O vacancy near the interface of m-HfO2(001) on a-SiO2, 0.6 Å into the amorphous SiO2 from interface 2, at a site bonded to 1 Hf + 1 Si | HSE06 (remark: one site in one model; a metastable level; not converged with the cell's size; this method missed its lab check; includes rebonding) | vertical level above valence band of monoclinic HfO2 (charge +1 to +2) 0.50 eV | relaxation energy after the vertical transition (charge +1 to +2) 3.54 eV | mass-weighted displacement ΔQ between the charge states (+2/+1) 12.6 amu^½ Å